First-principles data

Task: estimate the HISS + transition-state theory with r2SCAN prefactors result for an interstitial H2 molecule in amorphous In-Zn oxide (In:Zn = 1:3) (mean over sites beside voids) (remark: a learned potential made the glass; not checked against measurements).
Answer: log10 k for the minimum-barrier hop of H₂ to a new site (k in s⁻¹), q = 0, at 100 °C 0.4, log10 k for the minimum-barrier hop of H₂ to a new site (k in s⁻¹), q = 0, at 250 °C 3.9 and log10 k for the minimum-barrier hop of H₂ to a new site (k in s⁻¹), q = 0, at 400 °C 5.9